Computed values

formula  space group  case  functional  remark  formation energy with Fermi level in mid gap [eV]
rock-salt magnesium oxide  -  N in an interstitial position (N_i), at the chemical potential limit most favorable to the defect  r2SCAN with HSE06 band edges  -  7.40
parascandolaite (potassium magnesium fluoride)  -  Li-for-Mg substitution (Li_Mg), at the chemical potential limit most favorable to the defect  r2SCAN with HSE06 band edges  further charges may be stable  -1.65
SrSn(PO4)2  C2/c  native Sn interstitial (Sn_i), at the chemical potential limit most favorable to the defect  r2SCAN with HSE06 band edges  further charges may be stable  1.81
chalcopyrite silver gallium selenide  I-42d  Mg-for-Ga substitution (Mg_Ga), at the chemical potential limit most favorable to the defect  r2SCAN with HSE06 band edges  further charges may be stable  0.27
TaTe4I  P-1  Te vacancy (V_Te), chemical potentials from equilibrium with the compound's decomposition products, position 2i, (x, y, z) = (0.12, 0.33, 0.67)  r2SCAN+rVV10 with HSE06 band edges  further charges may be stable  0.74
Ag2CdSnSeS3  Cm  N on S's site, site 2a at 0.86 0 0.72, in the growth that favours it most  r2SCAN+rVV10 with HSE06 band edges  -  3.37
NaYRuH6  F-43m  Mg-for-Y substitution (Mg_Y), at the chemical potential limit most favorable to the defect  r2SCAN with HSE06 band edges  further charges may be stable  2.62
beta-potassium carbonate  C2/c  Ag-for-K substitution (Ag_K), crystallographic site 4e at (0, 0.33, 0.25), synthesis conditions most favoring the defect  r2SCAN with HSE06 band edges  -  0.49
alpha-PbO2-type tin dioxide  -  S-for-O substitution (S_O), at the chemical potential limit most favorable to the defect  r2SCAN with HSE06 band edges  further charges may be stable  1.50
YCuTe2  P3m1  H in an interstitial position (H_i), at the chemical potential limit most favorable to the defect  r2SCAN+rVV10 with HSE06 band edges  -  1.45
IrSbTe  P213  O on Te's site, in the growth that favours it most  r2SCAN with HSE06 band edges  -  2.36
cadmium germanium phosphide chalcopyrite  -  C-for-P substitution (C_P), at the chemical potential limit most favorable to the defect  r2SCAN with HSE06 band edges  -  2.22
GaAlO3  Pna2_1  Cl-for-O substitution (Cl_O), lattice site 4a (0.03 0.34 0.06), growth environment most favourable for its incorporation  r2SCAN with HSE06 band edges  further charges may be stable  1.72
Tl2SiS3  P-1  Si-on-S antisite (Si_S), 2i site at (0.48, 0.75, 1.0), under the growth conditions most favorable for the defect  r2SCAN+rVV10 with HSE06 band edges  -  2.32
TlDySe2  R-3m  Pb-for-Tl substitution (Pb_Tl), at the chemical potential limit most favorable to the defect  r2SCAN+rVV10 with HSE06 band edges  further charges may be stable  0.73
Mg5ZnO6  C2/m  Al-for-Mg substitution (Al_Mg), lattice site 2a (0 0 0), growth environment most favourable for its incorporation  r2SCAN with HSE06 band edges  -  0.24
BaCuSeF  P4/nmm  Ba on Cu's site, in the growth that favours it most  r2SCAN with HSE06 band edges  further charges may be stable  4.51
ordered GaSb0.5P0.5  I-42d  P vacancy (V_P), at the chemical potential limit most favorable to the defect  r2SCAN with HSE06 band edges  -  1.75
Zn4Se3S  P-43m  Ho on Zn's site, in the growth that favours it most  r2SCAN with HSE06 band edges  -  1.16
InSe3  P1  As-for-Se substitution (As_Se), lattice site 1a (0.98 0.73 0.35), growth environment most favourable for its incorporation  r2SCAN+rVV10 with HSE06 band edges  further charges may be stable  0.25
Bi2S6O21  P-1  O vacancy (V_O), 2i site at (0.27, 0.72, 0.44), under the growth conditions most favorable for the defect  r2SCAN+rVV10 with HSE06 band edges  further charges may be stable  0.73
Sr2SnS4  Ama2  N on S's site, site 4b at 0.25 0.07 0.81, in the growth that favours it most  r2SCAN+rVV10 with HSE06 band edges  -  3.24
calcite-type indium borate  -  Ge-for-B substitution (Ge_B), at the chemical potential limit most favorable to the defect  r2SCAN with HSE06 band edges  -  0.87
MgSn2O5  Cmcm  Al on Mg's site, in the growth that favours it most  r2SCAN with HSE06 band edges  -  -0.56